Computed values

Crystal, System, Functional, Remark, Result
the reaction Si3H8* → SiH3SiH2* + SiH3* on Si-terminated C54-TiSi2(111) precovered with 4.4 CH3CH(CH3)O per nm², 1.36 nm² cell, r²SCAN+rVV10//rev-vdW-DF2, "not checked against measurements; the surface itself rearranges; the layer rearranges into a lower form than its reference; an adsorbed state may be short-lived; it may split as it lands; the layer rearranges into a higher form than its reference, and a lower one may exist; the layer has a lower arrangement that the search missed; the search may have missed a lower arrangement of the layer", energy of reaction with all species adsorbed separately 1.24 eV
the reaction CH3CH2CH2C* → CH3CH2CHC* + H* on Al-terminated Ni2Al3(10-11), -, rev-vdW-DF2, not checked against measurements, energy of reaction with all species adsorbed separately 0.26 eV
amorphous phosphosilicate with a 1:8 phosphorus-to-silicon atom ratio (represented by Si32P4O74), "reaction P-O + CH3OH → P-OCH3 + H-O of one molecule with one P-O bond, lowest obtained in a survey of bonds of the same type", r²SCAN on r²SCAN+rVV10 geometries, the same calculation in r2SCAN+rVV10 missed its lab check on reaction energies; the glass is a bond-switching model, product-state energy with the free molecule plus empty glass as the zero of energy (negative = more stable) -0.51 eV
reaction Zr(CH3NCH2)(N(CH3)2)3* → Zr(N(CH3)2)3* + CH3NCH2* on Al-terminated D023-ZrAl3(110), -, RPBE//rev-vdW-DF2, this method puts whole depositions too far uphill, energy of reaction with all species adsorbed separately 0.04 eV
HCHO* dissociation to HCO* + H* on the RuAl(110) surface exposing both Al and Ru, -, r²SCAN+rVV10//rev-vdW-DF2, not checked against measurements; the slab's lower magnetic state isn't used, energy of reaction with all species adsorbed separately -0.65 eV
amorphous phase of InGaZnO4, "reaction Ga-O + CH3OH → Ga-OCH3 + H-O of one molecule with one Ga-O bond, 3-bond average, typical sites", r²SCAN+rVV10, this method missed its lab check on reaction energies; a learned potential made the glass; the search is unsure in glasses with a metal; many such bonds gave no path; at some sites the attacked bond doesn't fully break; at some sites it includes a lasting rearrangement of the glass, product-state energy with the free molecule plus empty glass as the zero of energy (negative = more stable) 1.68 eV
reaction Al(N(CH3)2)(Cp)* → Al(Cp)* + N(CH3)2* on Al/Cu-terminated η2-CuAl(001) (axes b < c < a), -, r²SCAN+rVV10//rev-vdW-DF2, this method puts whole depositions too far uphill, energy of reaction with all species adsorbed separately 0.83 eV
Si(100)-(2×1):F with one F on each dimer atom, "etch step (*O)(*Si)(*SiF)SiF + F(g) → (*O)(*SiF)SiF2 + *Si• (F• breaking the Si-Si back bond; O inserted in one of its back bonds), 1.18 nm² slab cell", HSE06-D3(BJ)//r²SCAN+rVV10 with a ωB97M-V cluster correction, not checked against measurements; its electronic state is in doubt, reaction energy from the separated reactants to the product -4.35 eV
the reaction HCOOH* → COOH* + H* on Ru(0001) precovered with 5.9 Cl per nm², 1.02 nm² cell, r²SCAN+rVV10//rev-vdW-DF2, not checked against measurements, energy of reaction with all species adsorbed separately -0.28 eV
"amorphous Si2N2O with surface concentrations [NH2] = 1.7 nm⁻², [OH] = 3.4 nm⁻² and [NH] = 3.4 nm⁻²", "etch step (*N)(*O)2SiF + H2O(g) → (*O)2SiF(OH) + *NH (H2O breaking the Si-N back bond), initial Si coordination: F 1.59, O 1.62, O 1.62, N 1.70 Å, 1.70 Å bond broken, cell area 1.18 nm²", RPBE//r²SCAN+rVV10, "not checked against measurements; its edge-sharing tetrahedra may be unusually reactive; one patch of a glass that a learned potential made; one site of one small amorphous model; the path runs on past a lower adduct; the surface is metastable, as it has a lower form", reaction energy from separated reactants to product 0.32 eV
clean cobalt (0001) surface, "reaction OMe* → H2C=O* + H* (ligand's decomposition on a metal; following MeOH → OMe* + H), in-plane supercell area 0.84 nm²", rev-vdW-DF2//r²SCAN+rVV10, not checked against measurements, reaction energy (ΔE_rxn) 0.54 eV; ΔE to the best-site product found 0.47 eV
"Ge monolayer on Si(001)-(2×1), bare except at the reaction site", "reaction In(CH3)2* → InCH3* + CH3* (decomposition of an adsorbed fragment; the group's CH3 moves to a surface Ge atom that is three or more bonds from its site, and its In atom bonds to a surface Ge atom that is two bonds from its site) at the two atoms of one dimer (Ge-In(CH3)2 and Ge-CH3), in-plane supercell area 2.36 nm²", rev-vdW-DF2//r²SCAN+rVV10, not checked against measurements, ΔE to the best-site product found -1.01 eV
step in which adsorbed Rh(CH2CHCH2)3 and adsorbed O react to give adsorbed Rh(CH2CHCH2)2 and adsorbed CH2CH(CH2)O on Rh(100), -, optB88-vdW//rev-vdW-DF2, this method puts whole depositions too far uphill; a bond is so stretched that an adsorbate may be little more than its pieces, energy of reaction with all species adsorbed separately -0.09 eV
β-Si3N4(0001) with respective NH2 and NH surface densities of 6.0 and 6.0 nm⁻², "reaction N-Zr(NMe2)3* + NH3 + NH3 → N-Zr(NH2)(NMe2)2* + HNMe2 + NH3 (co-reactant's ligand exchange; following N-H* + Zr(NMe2)4 → N-Zr(NMe2)3* + HNMe2; the grafted Zr is bonded to one NH and one NH2 of the surface), A_cell = 1.50 nm²", HSE06-D3(BJ)//r²SCAN+rVV10, not checked against measurements, "energy of the separated products relative to the separated reactants 0.16 eV; reaction energy at the best site found, after byproduct desorption and relative to the separated reactants -0.03 eV; ΔE_rxn from separated reactants to products still adsorbed on the surface -0.66 eV; E_des (both gaseous products) 0.82 eV"
step in which adsorbed CH3CH and adsorbed O react to give adsorbed CH3C and adsorbed OH on Ir(100), -, rev-vdW-DF2, not checked against measurements, energy of reaction with all species adsorbed separately -0.84 eV
otherwise H-covered Ge(001)-2×1, "reaction B(C2H5)2* → BH(C2H5)* + C2H4(g) (β-hydride elimination; the group's β H atom goes to the B atom that bore the alkyl) at the two atoms of one dimer (Ge-B(C2H5)2 and Ge-H), 2.56 nm² cell", ωB97M-V//r²SCAN+rVV10, not checked against measurements, E_rxn to fully separated products 1.66 eV
the reaction Al(CH3CH(CH2)CH3)(Cp)* → Al(CH3CH(CH2)CH3)* + (Cp)* on Al-terminated NiAl(100), -, optB88-vdW//rev-vdW-DF2, "this method puts whole depositions too far uphill; an adsorbate's ring lies on the surface, and has nearly left its metal", energy of reaction with all species adsorbed separately -0.99 eV
otherwise hydrogen-terminated Ge(001) 2x1 surface, "reaction BCl3(g) → BCl2* + Cl* (dissociative adsorption; BCl2 goes to the Ge atom and Cl to the Sn atom) at neighbouring atoms of two dimers in one row (bare Ge and bare Sn), in-plane supercell area 2.56 nm²", HSE06-D3(BJ)//r²SCAN+rVV10, not checked against measurements, reaction energy relative to the separated reactants -1.77 eV
amorphous phase of GeS2, "reaction Ge-S + H2 → Ge-H + H-S of one molecule with one Ge-S bond, for one representative 2.26 Å Ge–S bond, attacked Ge coordinated by 4 S, leaving S by 2 Ge, Ge–S–Ge angle 83°", r²SCAN on r²SCAN+rVV10 geometries, the same calculation in r2SCAN+rVV10 missed its lab check on reaction energies; a learned potential made the glass, product-state energy with the free molecule plus empty glass as the zero of energy (negative = more stable) 0.54 eV
the reaction SiH3CH3* → CH3* + SiH3* on Si-terminated tetragonal MoSi2(112) precovered with 3.6 (Cp) per nm², 1.65 nm² cell, rev-vdW-DF2, "not checked against measurements; the layer rearranges into a higher form than its reference, and a lower one may exist; the search may have missed a lower arrangement of the layer", energy of reaction with all species adsorbed separately -0.01 eV
bare AlSb(110), "reaction Ga(CH3)3(g) → Ga(CH3)2* + CH3* (dissociative adsorption; Ga(CH3)2 goes to the Sb atom and CH3 to the Al atom) at two bonded surface atoms (bare Al and bare Sb), in-plane supercell area 1.61 nm²", ωB97M-V//r²SCAN+rVV10, not checked against measurements, reaction energy relative to the separated reactants -1.66 eV
CH2CH* → CH2* + CH* on the Al/Cu-terminated θ-CuAl2(101) surface, -, rev-vdW-DF2, not checked against measurements, energy of reaction with all species adsorbed separately 0.68 eV
α-cristobalite SiO2(101) with 4.9 single silanols per nm², "reaction O-Zr(NEtMe)3* + OH → O-Zr(NEtMe)2(OH)* + NEtMe (ligand's substitution by a radical; following O-H* + Zr(NEtMe)4 → O-Zr(NEtMe)3* + HNEtMe; the grafted Zr is bonded to one O and one OH of the surface), 1.63 nm² cell", HSE06-D3(BJ)//r²SCAN+rVV10, not checked against measurements, "overall reaction energy, from separated reactants to separated products -1.66 eV"
splitting of adsorbed CN into C and N adatoms on Co/Si-terminated CoSi2(110), -, RPBE//rev-vdW-DF2, not checked against measurements, energy of reaction with all species adsorbed separately 0.41 eV
clean monoclinic ZrO2(001) surface, "etch step Br2(g) → Br (on 1 O) + Br (on 2 Zr), with the surface's O-Zr and Zr-O formed, and O-Zr and Zr-O parted (Br2 breaking its Br-Br bond), 1.07 nm² slab cell", r²SCAN+rVV10, "not checked against measurements; the surface is metastable, as it has a lower form", reaction energy from the separated reactants to the product -1.61 eV
the reaction CH3CHCH2* → CH3CCH2* + H* on Hf/N-terminated HfN(100), -, r²SCAN+rVV10//rev-vdW-DF2, not checked against measurements, energy of reaction with all species adsorbed separately 0.19 eV
otherwise clean GaSb(110) surface, "reaction CH3* + H* → CH4(g) (recombinative desorption) at two top atoms that face each other across a trough (Ga-CH3 and Sb-H), in-plane supercell area 1.58 nm²", rev-vdW-DF2//r²SCAN+rVV10, not checked against measurements, "E_rxn to fully separated products -0.81 eV; reaction energy to the adsorbed products, before desorption -0.95 eV; E_des (product) 0.14 eV"
"loss of one H atom from adsorbed HCOOH to the Mo(321) surface, leaving HCOO* and H*, at a CH2CHCH2 precoverage of 2.7 per nm²", slab cell with a surface area of 1.11 nm², optB88-vdW//rev-vdW-DF2, not checked against measurements, energy of reaction with all species adsorbed separately -1.29 eV
the reaction Ta(CH3)NCl2* → Ta(CH3)Cl2* + N* on N-terminated ε-TaN(10-11), -, RPBE//rev-vdW-DF2, this method puts whole depositions too far uphill, energy of reaction with all species adsorbed separately 0.75 eV
reaction Si3H8* → SiH3SiHSiH3* + H* on Si-terminated MnP-type RhSi(011) (axes b < a < c) precovered with 12.6 Si per nm², slab cell with a surface area of 1.58 nm², RPBE//rev-vdW-DF2, not checked against measurements; the search may have missed a lower arrangement of the layer, energy of reaction with all species adsorbed separately -0.90 eV
reaction Ni(dmap)2* → Ni(CH3N(CH3)CH2C(CH3)O)(dmap)* + H* on Ni/Si-terminated NiSi(010) (axes b < a < c), dmap: 1-dimethylamino-2-propoxide, rev-vdW-DF2, this method puts whole depositions too far uphill, energy of reaction with all species adsorbed separately -0.24 eV
Ta(110) with a terrace Br density of 3.3 per nm², "etch step *TaBr2 + *Br → TaBr3(g) (the Ta is an adatom, and takes Br from the terrace), 1.23 nm² slab cell", r²SCAN+rVV10, not checked against measurements; other bonds change too, "reaction energy to the adsorbed products, before desorption 0.86 eV"